Relaxed structures from a DFT study of AlH3(N(CH3)3) adsorbed on Al/Ni-terminated NiAl(110) precovered with 0.6 iPr-amd per nm²

They can include metastable forms and reference structures, such as a clean host or a free molecule. Learned potentials proposed many of the starting structures, and made any amorphous part.

A slab (Al57C11H29N3Ni56), relaxed in rev-vdW-DF2 with the first 56 atoms held:
156
Lattice="14.112 0 0 -4.704 11.6418 0 0 0 25" pbc="T T F"
Ni 0 0 6
Ni 7.056 0 6
Al 4.704 0.832 6
Al 11.76 0.832 6
Ni 2.352 1.663 6
Ni 9.408 1.663 6
Al 0 2.495 6
Al 7.056 2.495 6
Ni 4.704 3.326 6
Ni 11.76 3.326 6
Al 2.352 4.158 6
Al 9.408 4.158 6
Ni 0 4.989 6
Ni 7.056 4.989 6
Al -2.352 5.821 6
Al 4.704 5.821 6
Ni 2.352 6.652 6
Ni 9.408 6.652 6
Al 0 7.484 6
Al 7.056 7.484 6
Ni -2.352 8.316 6
Ni 4.704 8.316 6
Al 2.352 9.147 6
Al 9.408 9.147 6
Ni 0 9.979 6
Ni 7.056 9.979 6
Al -2.352 10.81 6
Al 4.704 10.81 6
Ni 3.528 0 8.037
Ni 10.584 0 8.037
Al 1.176 0.832 8.037
Al 8.232 0.832 8.037
Ni 5.88 1.663 8.037
Ni 12.936 1.663 8.037
Al 3.528 2.495 8.037
Al 10.584 2.495 8.037
Ni 1.176 3.326 8.037
Ni 8.232 3.326 8.037
Al -1.176 4.158 8.037
Al 5.88 4.158 8.037
Ni 3.528 4.989 8.037
Ni 10.584 4.989 8.037
Al 1.176 5.821 8.037
Al 8.232 5.821 8.037
Ni -1.176 6.652 8.037
Ni 5.88 6.652 8.037
Al 3.528 7.484 8.037
Al 10.584 7.484 8.037
Ni 1.176 8.316 8.037
Ni 8.232 8.316 8.037
Al -1.176 9.147 8.037
Al 5.88 9.147 8.037
Ni -3.528 9.979 8.037
Ni 3.528 9.979 8.037
Al 1.176 10.81 8.037
Al 8.232 10.81 8.037
Ni 14.107 0.003 10.031
Al 11.761 0.827 10.043
Al 7.058 2.494 10.041
Ni 0.023 4.972 10.043
Ni 7.046 5.003 10.014
Al -2.336 5.823 10.033
Ni 9.412 6.655 10.027
Ni -2.355 8.312 10.045
Ni 4.702 8.296 10.023
Al 2.342 9.137 10.034
Ni -0.01 9.976 10.029
Ni 7.071 9.969 10.024
Ni 7.083 0.009 10.069
Al 4.707 0.824 10.058
Ni 2.329 1.677 10.073
Al 0.014 2.504 10.104
Ni 4.698 3.349 10.064
Ni 11.749 3.312 10.07
Al 2.356 4.155 10.129
Al 9.41 4.154 10.07
Al 4.689 5.808 10.114
Ni 2.367 6.63 10.058
Al 0.002 7.484 10.058
Al 7.063 7.487 10.058
Al 9.412 9.148 10.075
Al -2.359 10.806 10.059
Al 4.706 10.803 10.071
Ni 9.415 1.66 10.183
Ni 8.203 3.321 11.949
Ni 10.62 5.022 11.947
Ni 5.931 11.622 11.946
Ni 12.881 1.632 11.972
Ni 5.939 1.657 11.977
Ni -1.202 6.652 11.976
Ni 5.923 6.679 11.981
Ni 1.189 8.338 11.979
Ni 8.237 8.312 11.996
Ni 3.49 9.949 11.95
Ni -3.524 9.96 12.008
Ni -1.196 11.606 11.986
Al 3.593 2.417 12.077
Al -1.169 4.163 12.122
Al 1.129 5.885 12.105
Al 1.154 10.817 12.143
Al 1.159 0.777 12.156
Ni 1.21 3.278 12.238
Al 5.929 4.149 12.161
Al 8.243 5.816 12.161
Al 3.534 7.496 12.16
Al 10.576 7.484 12.193
Al -1.169 9.133 12.194
Al 5.878 9.146 12.156
Al 8.24 10.795 12.211
Ni 3.555 4.952 12.253
Al 8.266 0.827 12.432
Al 10.571 2.493 12.418
H 1.009 2.974 13.749
H 3.88 5.028 13.775
H 10.778 4.499 14.089
H 3.401 10.42 14.057
Al 2.241 4.284 14.188
N 8.806 0.673 14.339
N 10.089 2.596 14.329
H 3.355 1.301 14.852
H 4.77 2.385 14.906
C 9.502 1.599 15.008
C 10.541 3.853 14.971
C 3.647 11.045 14.954
H 6.287 0.057 15.075
H 12.594 3.167 15.138
H 8.531 4.652 15.085
H 1.48 5.312 15.165
H 5.673 10.281 15.172
C 3.895 2.032 15.47
C 11.865 3.741 15.733
C 9.445 4.633 15.7
H 4.39 9.164 15.685
C 4.704 10.22 15.691
C 2.322 11.18 15.706
N 3.007 3.176 15.793
H 9.78 5.673 15.841
H 1.294 1.938 15.934
H -1.832 4.748 15.896
H 1.927 10.179 15.94
H 4.636 4.5 16.082
H 4.232 1.544 16.402
C 9.697 1.485 16.501
C 1.829 2.675 16.548
C 3.758 4.142 16.637
H 7.121 0.097 16.65
H 10.627 0.929 16.698
H 11.762 3.251 16.713
H 9.185 4.235 16.692
H 4.847 10.516 16.739
H 1.159 3.514 16.772
H 3.11 4.994 16.876
H 8.872 0.957 16.986
H 9.801 2.466 16.966
H 2.16 2.197 17.486
H 4.089 3.649 17.567

A slab (Al57C11H29N3Ni56), relaxed in rev-vdW-DF2 with the first 56 atoms held:
156
Lattice="14.112 0 0 -4.704 11.6418 0 0 0 25" pbc="T T F"
Ni 0 0 6
Ni 7.056 0 6
Al 4.704 0.832 6
Al 11.76 0.832 6
Ni 2.352 1.663 6
Ni 9.408 1.663 6
Al 0 2.495 6
Al 7.056 2.495 6
Ni 4.704 3.326 6
Ni 11.76 3.326 6
Al 2.352 4.158 6
Al 9.408 4.158 6
Ni 0 4.989 6
Ni 7.056 4.989 6
Al -2.352 5.821 6
Al 4.704 5.821 6
Ni 2.352 6.652 6
Ni 9.408 6.652 6
Al 0 7.484 6
Al 7.056 7.484 6
Ni -2.352 8.316 6
Ni 4.704 8.316 6
Al 2.352 9.147 6
Al 9.408 9.147 6
Ni 0 9.979 6
Ni 7.056 9.979 6
Al -2.352 10.81 6
Al 4.704 10.81 6
Ni 3.528 0 8.037
Ni 10.584 0 8.037
Al 1.176 0.832 8.037
Al 8.232 0.832 8.037
Ni 5.88 1.663 8.037
Ni 12.936 1.663 8.037
Al 3.528 2.495 8.037
Al 10.584 2.495 8.037
Ni 1.176 3.326 8.037
Ni 8.232 3.326 8.037
Al -1.176 4.158 8.037
Al 5.88 4.158 8.037
Ni 3.528 4.989 8.037
Ni 10.584 4.989 8.037
Al 1.176 5.821 8.037
Al 8.232 5.821 8.037
Ni -1.176 6.652 8.037
Ni 5.88 6.652 8.037
Al 3.528 7.484 8.037
Al 10.584 7.484 8.037
Ni 1.176 8.316 8.037
Ni 8.232 8.316 8.037
Al -1.176 9.147 8.037
Al 5.88 9.147 8.037
Ni -3.528 9.979 8.037
Ni 3.528 9.979 8.037
Al 1.176 10.81 8.037
Al 8.232 10.81 8.037
Ni 14.107 0.003 10.031
Al 11.761 0.827 10.043
Al 7.058 2.494 10.042
Ni 0.023 4.972 10.043
Ni 7.046 5.003 10.014
Al -2.336 5.822 10.034
Ni 9.412 6.655 10.027
Ni -2.355 8.312 10.045
Ni 4.702 8.296 10.023
Al 2.342 9.136 10.035
Ni -0.01 9.975 10.029
Ni 7.071 9.968 10.024
Ni 7.083 0.008 10.069
Al 4.707 0.823 10.058
Ni 2.329 1.677 10.073
Al 0.015 2.504 10.106
Ni 4.698 3.349 10.065
Ni 11.75 3.311 10.071
Al 2.356 4.154 10.129
Al 9.411 4.154 10.07
Al 4.689 5.808 10.112
Ni 2.367 6.629 10.058
Al 0.003 7.483 10.058
Al 7.063 7.487 10.058
Al 9.412 9.148 10.075
Al -2.36 10.805 10.058
Al 4.706 10.803 10.072
Ni 9.415 1.66 10.183
Ni 8.205 3.322 11.949
Ni 10.62 5.021 11.947
Ni 5.931 11.622 11.947
Ni 12.88 1.631 11.973
Ni 5.938 1.656 11.977
Ni -1.201 6.652 11.977
Ni 5.923 6.679 11.98
Ni 1.189 8.337 11.979
Ni 8.237 8.312 11.996
Ni 3.49 9.949 11.951
Ni -3.524 9.959 12.008
Ni -1.197 11.604 11.985
Al 3.594 2.416 12.076
Al -1.169 4.162 12.123
Al 1.13 5.883 12.106
Al 1.153 10.816 12.142
Al 1.158 0.777 12.156
Ni 1.212 3.278 12.243
Al 5.93 4.148 12.161
Ni 3.558 4.95 12.249
Al 8.244 5.815 12.161
Al 3.534 7.495 12.16
Al 10.577 7.483 12.193
Al -1.169 9.132 12.194
Al 5.878 9.145 12.157
Al 8.24 10.794 12.211
Al 8.266 0.827 12.432
Al 10.571 2.491 12.421
H 1.017 2.976 13.758
H 3.893 5.023 13.768
H 10.79 4.493 14.092
H 3.394 10.422 14.061
Al 2.253 4.285 14.189
N 8.797 0.676 14.342
N 10.086 2.595 14.332
H 3.277 1.273 14.873
H 4.735 2.299 14.876
C 9.493 1.602 15.011
C 10.545 3.85 14.974
C 3.636 11.049 14.957
H 6.275 0.063 15.066
H 8.535 4.652 15.091
H 12.592 3.15 15.15
H 1.51 5.32 15.171
H 5.659 10.284 15.185
C 3.86 1.991 15.466
C 11.864 3.729 15.741
C 9.453 4.641 15.699
H 4.373 9.171 15.699
C 4.689 10.227 15.702
C 2.307 11.186 15.702
N 3.029 3.176 15.792
H 9.789 5.683 15.821
H -1.826 4.734 15.904
H 1.909 10.185 15.934
H 1.271 2.013 16.006
H 4.719 4.435 16.007
H 4.2 1.504 16.397
C 9.676 1.495 16.506
H 7.1 0.104 16.646
C 1.857 2.735 16.592
C 3.843 4.126 16.593
H 10.606 0.943 16.713
H 11.754 3.243 16.721
H 9.201 4.259 16.699
H 4.829 10.528 16.749
H 1.229 3.604 16.826
H 3.237 5.01 16.832
H 8.849 0.966 16.986
H 9.772 2.478 16.968
H 2.199 2.256 17.525
H 4.178 3.639 17.525

A slab (Al57C11H29N3Ni56), relaxed in rev-vdW-DF2 with the first 56 atoms held:
156
Lattice="14.112 0 0 -4.704 11.6418 0 0 0 25" pbc="T T F"
Ni 0 0 6
Ni 7.056 0 6
Al 4.704 0.832 6
Al 11.76 0.832 6
Ni 2.352 1.663 6
Ni 9.408 1.663 6
Al 0 2.495 6
Al 7.056 2.495 6
Ni 4.704 3.326 6
Ni 11.76 3.326 6
Al 2.352 4.158 6
Al 9.408 4.158 6
Ni 0 4.989 6
Ni 7.056 4.989 6
Al -2.352 5.821 6
Al 4.704 5.821 6
Ni 2.352 6.652 6
Ni 9.408 6.652 6
Al 0 7.484 6
Al 7.056 7.484 6
Ni -2.352 8.316 6
Ni 4.704 8.316 6
Al 2.352 9.147 6
Al 9.408 9.147 6
Ni 0 9.979 6
Ni 7.056 9.979 6
Al -2.352 10.81 6
Al 4.704 10.81 6
Ni 3.528 0 8.037
Ni 10.584 0 8.037
Al 1.176 0.832 8.037
Al 8.232 0.832 8.037
Ni 5.88 1.663 8.037
Ni 12.936 1.663 8.037
Al 3.528 2.495 8.037
Al 10.584 2.495 8.037
Ni 1.176 3.326 8.037
Ni 8.232 3.326 8.037
Al -1.176 4.158 8.037
Al 5.88 4.158 8.037
Ni 3.528 4.989 8.037
Ni 10.584 4.989 8.037
Al 1.176 5.821 8.037
Al 8.232 5.821 8.037
Ni -1.176 6.652 8.037
Ni 5.88 6.652 8.037
Al 3.528 7.484 8.037
Al 10.584 7.484 8.037
Ni 1.176 8.316 8.037
Ni 8.232 8.316 8.037
Al -1.176 9.147 8.037
Al 5.88 9.147 8.037
Ni -3.528 9.979 8.037
Ni 3.528 9.979 8.037
Al 1.176 10.81 8.037
Al 8.232 10.81 8.037
Ni 9.431 1.646 10.042
Ni 2.342 1.677 10.014
Al 7.072 2.497 10.034
Ni 4.708 3.329 10.027
Ni -0.002 4.97 10.023
Ni 7.053 4.986 10.045
Al 11.751 5.81 10.035
Ni 2.366 6.643 10.024
Ni 9.398 6.649 10.029
Ni 4.699 8.319 10.031
Al 2.353 9.143 10.043
Al -2.35 10.809 10.042
Ni -0.006 0.024 10.065
Al 4.706 0.828 10.07
Al 11.763 0.828 10.129
Al -0.015 2.482 10.112
Ni 11.776 3.303 10.059
Al 2.359 4.161 10.058
Al 9.411 4.157 10.058
Al 4.708 5.822 10.075
Al 0.002 7.477 10.071
Al 7.049 7.479 10.058
Ni -2.325 8.324 10.069
Al 9.411 9.139 10.058
Ni 7.033 9.993 10.073
Al 4.719 10.82 10.106
Ni 2.342 11.627 10.071
Ni 0.007 9.976 10.183
Ni 5.916 1.696 11.947
Ni 1.227 8.296 11.947
Ni -1.204 11.637 11.949
Ni 8.207 3.326 11.976
Ni 1.219 3.353 11.98
Ni 3.533 4.986 11.996
Ni 10.597 5.011 11.979
Ni -1.213 6.624 11.951
Ni 5.884 6.633 12.008
Ni 8.212 8.279 11.985
Ni 3.473 9.947 11.973
Ni -3.47 9.972 11.978
Al 8.24 0.836 12.123
Al 10.537 2.558 12.106
Al 10.562 7.49 12.143
Al 8.298 10.731 12.077
Al 1.226 0.823 12.161
Ni 12.965 1.626 12.248
Al 3.539 2.489 12.161
Al -1.17 4.17 12.16
Al 5.872 4.157 12.194
Al 1.174 5.819 12.157
Al 8.239 5.806 12.194
Al 3.536 7.468 12.211
Al 5.863 9.092 12.156
Ni 5.916 11.593 12.242
Al -1.142 9.143 12.433
Al 1.163 10.807 12.419
H 13.299 1.701 13.766
H 5.72 11.29 13.756
H 6.08 1.171 14.088
H -1.307 7.096 14.062
Al 11.659 0.96 14.187
N -0.608 8.993 14.342
N 0.679 10.913 14.33
H 7.991 9.599 14.879
H 9.446 10.63 14.882
C 5.838 0.527 14.971
C -1.063 7.724 14.957
C 0.088 9.919 15.01
H 3.827 1.325 15.088
H -3.127 8.378 15.071
H 3.185 11.479 15.143
H 10.909 1.998 15.162
H 0.962 6.96 15.182
C 8.571 10.32 15.472
C 7.16 0.413 15.736
C 4.745 1.314 15.697
H -0.322 5.845 15.695
C -0.008 6.901 15.7
C -2.39 7.86 15.706
H 5.078 2.356 15.823
N 7.734 11.502 15.795
H 7.577 1.42 15.898
H 11.325 6.859 15.939
H 0.008 1.132 16.006
H 5.982 10.33 16.013
H 8.913 9.834 16.404
C 0.279 9.81 16.504
C 13.248 0.816 16.594
H -2.299 8.42 16.649
C 6.563 11.058 16.596
H 4.492 0.927 16.695
H 0.132 7.199 16.748
H 1.21 9.256 16.705
H 2.349 11.567 16.716
H 10.635 0.283 16.824
H 12.636 1.696 16.832
H -0.546 9.281 16.988
H 0.378 10.792 16.966
H 13.588 0.333 17.525
H 6.907 10.585 17.532

A slab (Al57C11H29N3Ni56), relaxed in rev-vdW-DF2 with the first 56 atoms held:
156
Lattice="14.112 0 0 -4.704 11.6418 0 0 0 25" pbc="T T F"
Ni 0 0 6
Ni 7.056 0 6
Al 4.704 0.832 6
Al 11.76 0.832 6
Ni 2.352 1.663 6
Ni 9.408 1.663 6
Al 0 2.495 6
Al 7.056 2.495 6
Ni 4.704 3.326 6
Ni 11.76 3.326 6
Al 2.352 4.158 6
Al 9.408 4.158 6
Ni 0 4.989 6
Ni 7.056 4.989 6
Al -2.352 5.821 6
Al 4.704 5.821 6
Ni 2.352 6.652 6
Ni 9.408 6.652 6
Al 0 7.484 6
Al 7.056 7.484 6
Ni -2.352 8.316 6
Ni 4.704 8.316 6
Al 2.352 9.147 6
Al 9.408 9.147 6
Ni 0 9.979 6
Ni 7.056 9.979 6
Al -2.352 10.81 6
Al 4.704 10.81 6
Ni 3.528 0 8.037
Ni 10.584 0 8.037
Al 1.176 0.832 8.037
Al 8.232 0.832 8.037
Ni 5.88 1.663 8.037
Ni 12.936 1.663 8.037
Al 3.528 2.495 8.037
Al 10.584 2.495 8.037
Ni 1.176 3.326 8.037
Ni 8.232 3.326 8.037
Al -1.176 4.158 8.037
Al 5.88 4.158 8.037
Ni 3.528 4.989 8.037
Ni 10.584 4.989 8.037
Al 1.176 5.821 8.037
Al 8.232 5.821 8.037
Ni -1.176 6.652 8.037
Ni 5.88 6.652 8.037
Al 3.528 7.484 8.037
Al 10.584 7.484 8.037
Ni 1.176 8.316 8.037
Ni 8.232 8.316 8.037
Al -1.176 9.147 8.037
Al 5.88 9.147 8.037
Ni -3.528 9.979 8.037
Ni 3.528 9.979 8.037
Al 1.176 10.81 8.037
Al 8.232 10.81 8.037
Ni 9.413 1.666 10.04
Ni 11.757 3.324 10.04
Ni -0.013 4.996 10.02
Ni 7.067 4.991 10.034
Al 4.721 5.834 10.047
Ni 9.406 6.644 10.045
Ni 2.358 6.661 10.024
Ni -2.359 8.307 10.024
Ni 4.705 8.323 10.039
Al 9.389 9.133 10.043
Ni 0.02 9.978 10.035
Ni 7.046 9.977 10.03
Ni 0.019 0.002 10.082
Al 4.708 0.84 10.058
Al 11.76 0.829 10.07
Al -0.008 2.49 10.057
Al 7.061 2.5 10.06
Ni 4.687 3.328 10.071
Al 2.352 4.16 10.078
Al 9.411 4.156 10.072
Al 11.756 5.817 10.076
Al -0.003 7.484 10.064
Al 7.056 7.483 10.069
Al 2.355 9.148 10.072
Al -2.352 10.807 10.074
Al 4.704 10.816 10.061
Ni 2.339 11.635 10.055
Ni 2.351 1.663 10.176
Ni 1.121 3.341 11.947
Ni -3.581 9.93 11.944
Ni -1.115 11.63 11.943
Ni 5.87 1.671 11.974
Ni 12.948 1.659 11.993
Ni 8.242 3.326 11.998
Ni 3.575 5.035 11.954
Ni 10.58 4.981 12.003
Ni -1.175 6.651 11.992
Ni 5.881 6.657 11.995
Ni 1.178 8.323 11.981
Ni 8.231 8.307 11.993
Ni 3.532 9.986 11.984
Ni 5.868 11.641 11.996
Al 8.231 0.843 12.141
Al 5.908 4.16 12.15
Al -1.183 9.138 12.142
Al 8.198 10.805 12.148
Al 10.592 2.489 12.198
Al -1.185 4.159 12.201
Al 1.18 5.83 12.15
Al 8.231 5.819 12.201
Al 3.526 7.502 12.191
Al 10.585 7.468 12.191
Al 5.882 9.145 12.184
Al 1.195 0.83 12.382
Al 3.517 2.492 12.399
Al 1.189 10.813 12.37
H 3.666 4.529 14.041
H -3.771 10.467 14.031
N 1.713 0.693 14.281
N 2.983 2.624 14.303
H 1.22 10.906 14.286
H 3.898 10.405 14.685
H 7.922 1.111 14.944
C 3.433 3.89 14.932
H -1.531 10.144 14.915
C -3.475 11.086 14.917
C 2.306 1.682 14.969
H 5.502 3.24 15.042
H 13.33 0.224 15.188
H 1.401 4.633 15.164
C -2.396 10.242 15.593
C 4.764 3.758 15.675
C 2.369 4.691 15.686
H 2.672 5.75 15.703
C 9.348 11.234 15.73
H -2.788 9.229 15.772
C 3.988 10.31 15.778
H 5.155 4.762 15.905
H 8.893 10.239 15.867
Al 1.136 10.79 15.932
C 8.061 1.006 16.03
H 3.736 9.282 16.07
H 5.027 10.539 16.07
H 9.105 1.257 16.281
N 3.049 11.253 16.442
H 7.376 1.695 16.541
C 2.144 1.763 16.467
H 0.975 9.287 16.453
H 5.028 0.355 16.605
H 4.679 3.196 16.617
H -2.039 10.638 16.553
H 0.102 0.029 16.726
H 1.192 2.266 16.698
H 2.228 4.371 16.726
H 2.111 0.77 16.916
H 2.957 2.318 16.937
C 3.175 11.132 17.914
H 2.946 10.101 18.214
H 4.202 11.385 18.227
H 7.171 0.175 18.398

A slab (Al57C11H29N3Ni56), relaxed in rev-vdW-DF2 with the first 56 atoms held:
156
Lattice="14.112 0 0 -4.704 11.6418 0 0 0 27.5" pbc="T T F"
Ni 0 0 6
Ni 7.056 0 6
Al 4.704 0.832 6
Al 11.76 0.832 6
Ni 2.352 1.663 6
Ni 9.408 1.663 6
Al 0 2.495 6
Al 7.056 2.495 6
Ni 4.704 3.326 6
Ni 11.76 3.326 6
Al 2.352 4.158 6
Al 9.408 4.158 6
Ni 0 4.989 6
Ni 7.056 4.989 6
Al -2.352 5.821 6
Al 4.704 5.821 6
Ni 2.352 6.652 6
Ni 9.408 6.652 6
Al 0 7.484 6
Al 7.056 7.484 6
Ni -2.352 8.316 6
Ni 4.704 8.316 6
Al 2.352 9.147 6
Al 9.408 9.147 6
Ni 0 9.979 6
Ni 7.056 9.979 6
Al -2.352 10.81 6
Al 4.704 10.81 6
Ni 3.528 0 8.037
Ni 10.584 0 8.037
Al 1.176 0.832 8.037
Al 8.232 0.832 8.037
Ni 5.88 1.663 8.037
Ni 12.936 1.663 8.037
Al 3.528 2.495 8.037
Al 10.584 2.495 8.037
Ni 1.176 3.326 8.037
Ni 8.232 3.326 8.037
Al -1.176 4.158 8.037
Al 5.88 4.158 8.037
Ni 3.528 4.989 8.037
Ni 10.584 4.989 8.037
Al 1.176 5.821 8.037
Al 8.232 5.821 8.037
Ni -1.176 6.652 8.037
Ni 5.88 6.652 8.037
Al 3.528 7.484 8.037
Al 10.584 7.484 8.037
Ni 1.176 8.316 8.037
Ni 8.232 8.316 8.037
Al -1.176 9.147 8.037
Al 5.88 9.147 8.037
Ni -3.528 9.979 8.037
Ni 3.528 9.979 8.037
Al 1.176 10.81 8.037
Al 8.232 10.81 8.037
Ni -0.001 0 10.048
Ni 2.346 1.659 10.035
Ni 4.692 3.335 10.014
Ni 11.772 3.327 10.033
Al 9.427 4.17 10.043
Ni -0.002 4.981 10.046
Ni 7.067 4.999 10.026
Ni 2.342 6.642 10.029
Ni 9.41 6.66 10.044
Al -0.018 7.472 10.046
Ni -2.363 8.314 10.032
Ni 4.718 8.309 10.017
Ni 7.061 9.983 10.04
Al 4.697 0.826 10.057
Al 11.761 0.836 10.073
Ni 9.388 1.662 10.085
Al 0.001 2.491 10.072
Al 7.055 2.494 10.085
Al 2.347 4.154 10.076
Al -2.352 5.821 10.068
Al 4.704 5.822 10.067
Al 7.061 7.489 10.075
Al 2.353 9.145 10.082
Al 9.407 9.15 10.071
Ni 0.02 9.98 10.084
Al -2.353 10.805 10.069
Al 4.713 10.816 10.055
Ni 2.351 11.641 10.189
Ni 3.595 9.97 11.948
Ni 10.571 0.004 11.994
Ni 5.814 1.668 11.956
Ni 12.95 1.661 12.001
Ni 1.169 3.315 12.005
Ni 8.29 3.38 11.951
Ni 3.527 4.989 11.992
Ni 10.588 4.997 11.992
Ni -1.179 6.643 11.992
Ni 5.884 6.654 11.99
Ni 1.125 8.259 11.956
Ni 8.239 8.324 12.001
Ni -3.54 9.98 11.998
Ni -1.168 11.636 11.99
Al 5.882 4.165 12.138
Al 3.53 7.478 12.145
Al 1.184 0.824 12.195
Al 3.516 2.497 12.178
Al 10.618 2.498 12.159
Al -1.178 4.155 12.206
Al 1.176 5.798 12.198
Al 8.235 5.84 12.192
Al 10.587 7.486 12.205
Al -1.208 9.14 12.157
Al 5.893 9.145 12.203
Al 8.224 10.815 12.203
Al 8.216 0.831 12.393
Al 1.183 10.803 12.395
H 8.359 2.879 14.01
H 1.155 8.716 14.004
N 7.633 0.987 14.269
N 1.725 10.658 14.286
C 8.064 2.261 14.9
H 6.071 3.106 14.886
C 1.34 9.363 14.905
H -0.775 9.856 15.001
C 2.356 11.628 14.961
H 2.452 2.039 15.132
H 3.412 8.739 15.144
H 10.097 1.551 15.22
C 6.947 3.073 15.555
C 0 9.399 15.639
C 9.34 2.159 15.739
H 7.297 4.107 15.701
H 2.201 7.556 15.693
C 2.447 8.63 15.664
H 3.239 0.581 15.824
H 4.118 2.14 15.793
C 3.133 1.67 15.919
H 9.756 3.169 15.884
H -0.316 8.369 15.868
H 6.617 2.698 16.533
C 2.471 11.575 16.462
H 1.747 3.854 16.607
H 0.029 9.962 16.584
H 0.568 1.704 16.663
H 9.167 1.722 16.732
H 2.565 8.968 16.701
H 3.448 11.147 16.736
H 7.116 0.929 16.904
H 1.684 10.969 16.915
H 3.424 3.948 17.248
H 1.398 0.264 17.341
N 2.594 2.004 17.26
C 1.274 1.35 17.434
C 2.442 3.475 17.378
H 0.882 1.583 18.431
H 5.201 2.2 18.375
H 2.056 3.719 18.376
H -0.731 11.416 18.366
Al 3.88 1.343 18.732
H 3.062 1.758 20.048

A slab (Al57C11H29N3Ni56), relaxed in rev-vdW-DF2 with the first 56 atoms held:
156
Lattice="14.112 0 0 -4.704 11.6418 0 0 0 27.5" pbc="T T F"
Ni 0 0 6
Ni 7.056 0 6
Al 4.704 0.832 6
Al 11.76 0.832 6
Ni 2.352 1.663 6
Ni 9.408 1.663 6
Al 0 2.495 6
Al 7.056 2.495 6
Ni 4.704 3.326 6
Ni 11.76 3.326 6
Al 2.352 4.158 6
Al 9.408 4.158 6
Ni 0 4.989 6
Ni 7.056 4.989 6
Al -2.352 5.821 6
Al 4.704 5.821 6
Ni 2.352 6.652 6
Ni 9.408 6.652 6
Al 0 7.484 6
Al 7.056 7.484 6
Ni -2.352 8.316 6
Ni 4.704 8.316 6
Al 2.352 9.147 6
Al 9.408 9.147 6
Ni 0 9.979 6
Ni 7.056 9.979 6
Al -2.352 10.81 6
Al 4.704 10.81 6
Ni 3.528 0 8.037
Ni 10.584 0 8.037
Al 1.176 0.832 8.037
Al 8.232 0.832 8.037
Ni 5.88 1.663 8.037
Ni 12.936 1.663 8.037
Al 3.528 2.495 8.037
Al 10.584 2.495 8.037
Ni 1.176 3.326 8.037
Ni 8.232 3.326 8.037
Al -1.176 4.158 8.037
Al 5.88 4.158 8.037
Ni 3.528 4.989 8.037
Ni 10.584 4.989 8.037
Al 1.176 5.821 8.037
Al 8.232 5.821 8.037
Ni -1.176 6.652 8.037
Ni 5.88 6.652 8.037
Al 3.528 7.484 8.037
Al 10.584 7.484 8.037
Ni 1.176 8.316 8.037
Ni 8.232 8.316 8.037
Al -1.176 9.147 8.037
Al 5.88 9.147 8.037
Ni -3.528 9.979 8.037
Ni 3.528 9.979 8.037
Al 1.176 10.81 8.037
Al 8.232 10.81 8.037
Ni 7.061 0.004 10.039
Ni 9.407 1.662 10.048
Ni 11.756 3.323 10.037
Ni -0.012 4.997 10.017
Ni 7.066 4.99 10.029
Al 4.722 5.833 10.045
Ni 9.409 6.648 10.043
Ni 2.36 6.662 10.028
Ni -2.363 8.306 10.029
Ni 4.705 8.323 10.044
Al 9.39 9.136 10.044
Ni 0.012 9.97 10.019
Ni 7.045 9.977 10.032
Ni 0.021 0.002 10.083
Al 4.713 0.836 10.057
Al 11.76 0.826 10.07
Al -0.007 2.489 10.056
Al 7.057 2.498 10.07
Ni 4.685 3.324 10.086
Al 2.352 4.159 10.081
Al 9.41 4.156 10.07
Al 11.755 5.818 10.075
Al -0.002 7.484 10.069
Al 7.055 7.484 10.067
Al 2.356 9.152 10.076
Al -2.35 10.81 10.084
Al 4.703 10.813 10.071
Ni 2.354 1.664 10.187
Ni 1.116 3.336 11.948
Ni 10.571 0 11.998
Ni 5.872 1.668 11.992
Ni 12.95 1.655 11.991
Ni 8.247 3.324 11.996
Ni 3.581 5.042 11.953
Ni 10.579 4.981 12.002
Ni -1.182 6.649 11.995
Ni 5.881 6.66 11.991
Ni 1.177 8.316 11.991
Ni 8.228 8.31 11.989
Ni -3.581 9.924 11.953
Ni 3.535 9.988 12.001
Ni -1.108 11.634 11.953
Al 1.174 5.826 12.146
Al -1.179 9.139 12.149
Al 8.225 0.837 12.204
Al 10.595 2.487 12.188
Al -1.185 4.156 12.187
Al 5.918 4.164 12.157
Al 8.228 5.823 12.187
Al 3.527 7.503 12.192
Al 10.58 7.464 12.212
Al 5.882 9.148 12.205
Al 1.189 10.808 12.203
Al 8.2 10.804 12.157
Al 1.193 0.825 12.391
Al 3.519 2.495 12.397
H 3.613 4.57 14.009
H -3.65 10.429 14.039
N 1.725 0.701 14.28
N 2.965 2.653 14.287
C 3.389 3.935 14.907
C -3.403 11.071 14.924
C 2.304 1.704 14.961
H 5.466 3.306 15.05
H 9.369 4.716 15.04
H -1.366 10.324 15.031
H 13.335 0.044 15.128
H 1.34 4.631 15.126
H 11.727 5.113 15.195
H 9.547 3.012 15.55
C 2.305 4.719 15.65
C -2.289 10.296 15.632
H 11.99 3.402 15.657
C 4.722 3.848 15.655
H 2.584 5.784 15.659
H -2.601 9.246 15.741
C 9.401 11.159 15.714
H 5.103 4.866 15.836
C 9.404 4.047 15.91
H 9.039 10.139 15.922
C 11.794 4.419 16.043
H 10.15 7.186 16.112
C 2.149 1.793 16.458
H 8.458 4.116 16.463
H 4.648 3.342 16.629
H -2.05 10.665 16.639
H 0.102 0.039 16.676
H 1.199 2.299 16.692
H 2.17 4.406 16.693
H -1.498 4.73 16.704
N 10.52 4.447 16.8
H 2.112 0.803 16.914
H 2.962 2.356 16.922
Al 10.195 6.359 17.503
H 10.832 2.491 17.595
C 10.597 3.511 17.947
H 8.793 6.157 18.267
H -2.599 6.567 18.406
H 9.63 3.508 18.467
H 11.378 3.851 18.639
